DFT results

Within r²SCAN, V5Se2S2 in C2/m is found to have a min. S–1NN distance of 2.320 Å and a longest S bond length in the first coordination shell of 2.480 Å.

Within PET-OMAD-S (machine-learned potential), CoVGe in Pnma ((100) in-plane biaxial strain of -1%) is found to have a volume of 12.3 Å3/atom.

Within r2SCAN-L, AlGaPd₂Cd₄ in P-6m2 ((0001) in-plane biaxial strain of -1.2%) (remark: doubtful) is found to have a strain energy of 3.654 meV/atom.

Within DD-r2SCANH, C₆H₁₀F₆N₂Si in P2/c is found to have a calculated smallest valence-to-conduction band gap at the same k-point of 7.820 eV.